r²SCAN+rVV10 gives the reaction N-H* + Si(NCO)4 → N-Si(NCO)3* + HNCO (first ligand exchange) on β-Si3N4(0001) surface with 6.0 NH2/nm² and 6.0 NH/nm² (periodic cell with a 1.50 nm² cross section) a vacuum-referenced highest occupied level of the unreacted slab of -4.24 eV, a lowest unoccupied energy level of the starting slab with respect to vacuum of -0.54 eV, a highest occupied orbital energy E_HOMO of the reacted slab (vacuum level at zero, any gaseous product desorbed) of -4.93 eV and a lowest unoccupied eigenvalue of the final-state slab (E_vac = 0, any gas-phase product removed) of -1.01 eV.
r²SCAN+rVV10 gives the etch step (*Si)3SiCl + HF(g) → (*Si)2SiClF + *SiH (HF breaking the Si-Si back bond) on H/Si(111) at a coverage of one H on every top-layer Si atom (periodic slab with a lateral area of 1.15 nm²) (remark: its k-points omit Γ, so the gap may be too wide) a vacuum-aligned HOMO level of the starting slab of -5.25 eV and a pre-reaction lowest unoccupied energy level of the slab with respect to vacuum of -3.83 eV.
r²SCAN+rVV10 gives the etch step SF4(g) → 2 F (each on 1 Al) + SF2 (on 1 N), with the surface's Al-N formed, and Al-N parted (SF4 breaking its S-F bond) on bare AlN(10-10) (0.93 nm² cell) (remark: crowded by its periodic images) a vacuum-aligned HOMO level of the starting slab of -5.84 eV, a pre-reaction lowest unoccupied energy level of the slab with respect to vacuum of -2.73 eV and an outward supercell dipole with surface-bound products minus that of the starting surface of -0.45 e Å.
r²SCAN+rVV10 gives the etch step (*Si)2(*SiH)Ge(OH) + H2O(g) + H2O(g) → (*Si)2Ge(OH)2 + *SiH2 + H2O(g) (H2O breaking the Ge-Si dimer bond, with a second H2O as the proton's relay) on (100) surface of Si0.5Ge0.5 in the 2×1 reconstruction with one H at each end of every dimer (fourfold-coordinated Ge, initially 1.81 Å from O and 2.40/2.41/2.46 Å from its Si neighbors, 2.46 Å bond dissociates, 1.22 nm² simulation cell) (remark: its k-points omit Γ, so the gap may be too wide; one random arrangement of the alloy) a vacuum-aligned HOMO level of the starting slab of -5.11 eV, a pre-reaction lowest unoccupied energy level of the slab with respect to vacuum of -3.45 eV, a highest occupied orbital energy ε_HOMO of the slab relative to E_vac (post-step, any volatile product removed) of -4.93 eV and a lowest unoccupied orbital energy ε_LUMO of the slab relative to E_vac (post-step, any volatile product removed) of -3.23 eV.